Computed values

monoclinic Sr₄IrPd (001) [C2/c] (6.4 Å film) was studied in PET-MAD-S 1.6 (machine-learned potential), where its specific surface energy equals 0.32 J/m2. monoclinic MgCd₃SSe₃ (010) [Cm] (4.2 Å film) was studied in DFT-PBEsol, where its calculated smallest valence-to-conduction band gap at the same k-point equals 2.415 eV. A neutral missing Fr atom (V_Fr) in hexagonal FrYO₂ [P6₃/mmc] (32-atom cell) was studied in r²SCAN+D3(BJ)-ATM, where its total magnetization of the cell equals 0.938 μB and its largest on-site spin moment equals 0.077 μB. rhombohedral BaPdAg₂Ga₄ [R3̄m] was studied in MACE-MPA-0 (machine-learned potential), where its stiffness matrix element C44 equals 18.15 GPa, its polycrystalline Poisson's ratio ν (Hill average) equals 0.357, its longitudinal wave velocity of the polycrystalline aggregate equals 3.155 km s⁻¹, its transverse sound velocity v_t of the polycrystalline aggregate equals 1.487 km s⁻¹ and its elastic Debye temperature θ_D equals 179.9 K. monoclinic ScSbS₂ [C2/c] was studied in PET-OMAD-S (machine-learned potential), where its elastic Debye temperature θ_D equals 221.2 K. Within hybrid DFT (HSE06), monoclinic YAgS₂ [C2] is found to have a calculated smallest valence-to-conduction band gap at the same k-point of 3.345 eV. A neutral O interstitial defect (Oᵢ) in monoclinic Y₆As₅Bi [C2/m] (36-atom cell, from the pure elements) was studied in DFT-PBEsol, where its formation enthalpy equals -1.85 eV. Within MACE-MPA-0 (machine-learned potential), a neutral Pt-on-Rh antisite defect (Pt_Rh) in tetragonal ScRh₂PtB [P4/mmm] (30-atom cell, from the pure elements) is found to have a formation enthalpy of 0.13 eV. Within hybrid DFT (HSE06), a slab cut parallel to the (100) plane of BaYb₂NiO₅ (about 7 Å thick, with Pt for the outermost Ni) (remark: 4f moments left out) is found to have a net magnetic moment μ of 0.11 μB per atom. A neutral Cu vacancy in SrCuGe [P4/nmm] (24-atom cell) was studied in HISS, where its DOS within ~0.4 eV of E_F equals 0.433 states/eV per atom. tetragonal MgHg₄Se₅ [I4̄m2] was studied in BEEF-vdW (remark: doubtful: it includes the strain energy of another functional's geometry), where its E_f equals -0.30 eV per atom. A neutral Ti vacancy (3-fold site) in Ti3Ta2Al2C3 [R-3m] (40-atom cell, from the pure elements) was studied in PET-OMat-S (machine-learned potential), where its formation enthalpy equals 5.19 eV. Within SevenNet-l3i5 (machine-learned potential), a neutral F interstitial defect (Fᵢ) in orthorhombic IrIn₂O₆ [Pnnm] (36-atom cell, from the pure elements) is found to have a formation enthalpy of -0.51 eV. Within SevenNet-0 (machine-learned potential), a neutral O interstitial defect (Oᵢ) in tetragonal La₂PdCu₃As₄ [P4̄m2] (30-atom cell, from the pure elements) is found to have a formation enthalpy of -1.99 eV. A Pb-on-Sn substitution (Pb_Sn) in rhombohedral VSnO₂ [R3̄m] (25% Pb) was studied in DFT (r2SCAN), where its length of lattice vector a equals 3.085 Å, its cell parameter along the c axis equals 20.07 Å and its ⟨d⟩ from the doped site to its 2 NNs equals 2.406 Å. A neutral Pt-on-Mn antisite defect (Pt_Mn) in orthorhombic MnPt₂Cu₅ [Pbam] (32-atom cell) was studied in DFT-PBEsol, where its DOS within ~0.4 eV of E_F equals 0.419 states/eV per atom, its near-E_F spin polarization equals 0.89 %, its total magnetization of the cell equals 4.162 μB and its largest on-site spin moment equals 3.656 μB. orthorhombic SrPtH₄ (001) [Immm] (14.0 Å film) was studied in vdW-DF3-opt1, where its EA equals 4.36 eV. Within DFT-PBEsol, hexagonal Ge₅Si (101̄0) [P6̄2m] (11.9 Å film, hydrogen-capped) is found to have a calculated smallest valence-to-conduction band gap at the same k-point of 1.101 eV. Within hybrid DFT (HSE06), the (001) surface of AuIn [Cmcm] (8.5 Å film) is found to have a workfunction of 4.33 eV. The (001) surface of ScBi3S6 [P21/m] (11.0 Å film) was studied in hybrid DFT (HSE06), where its calculated smallest valence-to-conduction band gap at the same k-point equals 1.633 eV. V5Mo4 [I4/mmm] was studied in DFT-PBEsol (remark: without LO-TO splitting), where its highest optical phonon frequency at Γ equals 289 cm⁻¹. A neutral Sn-on-Ge antisite (next to 1 Se and 5 Te) in Sn2Ge4SeTe5 [Pm] (24-atom cell) was studied in DFT (r2SCAN), where its average nearest-neighbor outward relaxation at the defect site equals 0.032 Å and its displacement d_max of the most displaced host atom equals 0.142 Å. trigonal BaTiP₂O₈ [P3̄] was studied in mBJ (remark: doubtful), where its electron effective mass equals 4.63 m_e. Within HSE12, the (11-20) surface of NiAg2Al5 [R3m] (4.3 Å film) (remark: doubtful: the cells may differ in a second way, such as a distortion that only some of them made, so their differences needn't come from the stated change) is found to have a workfunction of 4.43 eV.